formula & symmetry & theory & result \\
\hline
NaBa4Ru3O12 & P63mc & r²SCAN & mean electron effective mass 5.80 m_e \\
MnZr2S4 & Cm & r²SCAN & nearest neighbours (Mn–S) 2.32 Å; nearest neighbours (Zr–S) 2.53 Å \\